{"formula": "HF on alpha-cristobalite SiO2(101) bearing 4.9 surface Si-H bonds per nm²", "case": "non-dissociative adsorption, θ = 0.61 nm⁻²", "xc": "r2SCAN+rVV10", "Bader charge on the adsorbate (net, positive for electron loss) [e]": -0.03, "ΔE_vac on adsorption [eV]": 0.22}
{"formula": "single gas-phase pair of neutral Y and Ru atoms", "case": "lowest-energy spin-unrestricted solution found", "xc": "scalar-relativistic LDA", "remark": "unlike r2SCAN's", "number of excess majority-spin electrons at a distance of 0.4 Å": 3, "number of excess majority-spin electrons at a distance of 0.45 Å": 1}
{"formula": "1-dimethylamino-2-methyl-2-propanol adsorbed on bare Cu(111)", "case": "coverage 1.14 per nm², intact", "xc": "r2SCAN+rVV10", "closest bonding distance of adsorbate N to surface Cu [Å]": 2.34, "closest bonding distance of adsorbate O to surface Cu [Å]": 2.17, "largest change in carbon-nitrogen bond length on adsorption [Å]": 0.016, "largest change in carbon-oxygen bond length on adsorption [Å]": 0.016}
{"formula": "substrate-free ultrathin film of anatase-type TiO2 (parent space group I41/amd, (001) orientation, 2 cation layers)", "case": "clean surface", "xc": "one-shot HSE06 on r2SCAN+rVV10 orbitals and geometries", "remark": "this method missed its lab check; the k-mesh can miss a band edge", "ionisation energy from the bulk band edge (mean of both faces) [eV]": 7.34}
{"formula": "Si2Cl6_ad → 2 SiCl3_ad on Ni/Si-terminated NiSi(111)", "xc": "harmonic transition-state theory on RPBE//rev-vdW-DF2", "remark": "only an estimate, as no saddle converged; the reactant is unbound in this method, so this means little", "log₁₀ of the forward rate constant kf (s⁻¹) at 200 °C": 0.2, "log₁₀ of the forward rate constant kf (s⁻¹) at 300 °C": 2.3, "log₁₀ of the forward rate constant kf (s⁻¹) at 400 °C": 3.8}
{"formula": "the gas-phase dissociative ionization e⁻ + Al2Cl6 → AlCl3⁺ + AlCl3 + 2 e⁻", "xc": "PBE0-D3(BJ)//ωB97X-D3(BJ)", "remark": "not checked against measurements", "thermodynamic energy threshold E_thr at 0 K [eV]": 12.60}
{"formula": "amorphous indium gallium zinc oxide with an atomic ratio of In:Ga:Zn = 1:3:2", "case": "O atom (bonded to 1 Ga and 2 Zn; 3.33 Å from the defect) at an O vacancy (charge 0; the missing O was bonded to 3 Ga; nearest metals Ga at 1.4 Å, Ga at 1.6 Å, Ga at 3.3 Å, Zn at 3.3 Å and Zn at 3.3 Å)", "xc": "LAK on r2SCAN geometries", "remark": "such values missed their lab check; a learned potential made the glass", "¹⁷O QCC (C_Q) [MHz]": 4.11}
{"formula": "CHf", "sg": "Fm-3m, cubic", "case": "hydrogen trapped by the carbon vacancy, H in 6-fold Hf coordination", "xc": "r²SCAN", "smallest ħω of the three localized H modes in a rigid host lattice [meV]": 92, "ħω_2 of H in the frozen host (ω1 ≤ ω2 ≤ ω3) [meV]": 92, "highest H vibrational frequency ħω in the rigid-lattice approximation [meV]": 92}